compound & space group & method & theoretical minimum direct band gap [eV] \\
\hline
rhombohedral GeSi4C5 & R3m & rev-vdW-DF2 & 3.290 \\